Within DFT-r2SCAN, the vacancy–fluorine complex (V$_{\mathrm{Ga}}$–F$_{\mathrm{i}}$) in alpha-gallium nitride (overall spin moment 2 μB when the defect charge is 0, 1 μB when it is -1) (remark: the same atoms are lower as another defect; the spin is unsure; such values missed their lab check) is found to have an emission width at 0 K (electron capture at charge 0) of 0.32 eV and an emission width at 0 K (hole capture at charge -1) of 0.33 eV. An O atom (neighbours Zn at 1.97 Å (which has 4 O), In at 2.07 Å (5 O), Zn at 2.07 Å (4 O), In at 2.20 Å (5 O)) in amorphous InGaZnO$_{4}$ cooled from the melt at 270 K/ps (quenched sample no. 5, free of defects, convolved with a 1 eV broadening function, energies calibrated on the observed peak of ZnO) was studied in r²SCAN with a full core hole (remark: not checked against measurements; a learned potential made the glass), where its peak cross-section of the O K-edge absorption (1st of 3 peaks) equals 0.97 Mb, its peak cross-section of the O K-edge absorption (2nd of 3 peaks) equals 1.21 Mb and its peak cross-section of the O K-edge absorption (3rd of 3 peaks) equals 0.39 Mb. Within optB86b-vdW on r²SCAN geometries, Os migration by the interstitial mechanism in ZrB2 (P6/mmm) (remark: not checked against measurements) is found to have a migration barrier (within the (001) plane) of 3.20 eV, a upper bound on the migration barrier (in all three dimensions) of 3.67 eV, an energy of the true interstitial above the lowest form, where it takes a host atom's site of 2.73 eV and a migration barrier as a true interstitial, never resting on a host atom's site of 0.57 eV. Within r²SCAN+rVV10, an untwisted (0°) bilayer of MgBr$_{2}$ atop HfSe$_{2}$ under in-plane interlayer translation from AbC AbC to AbC BcA (stacking order: bottom → top, anions: uppercase, in-plane lattices: strained to match) (remark: not checked against measurements) is found to have a lattice constant of 3.774 Å, a biaxial strain of the HfSe2 layer of 0.68 %, a biaxial strain of the MgBr2 layer of -1.23 %, a change in the electrostatic potential step (vacuum above minus below) of -42.7 mV, a switchable 2D polarization (half the magnitude of the change in the vertical dipole per area) of 0.189 pC/m and an interlayer binding energy (in AbC AbC stacking) of 13.64 meV/Å².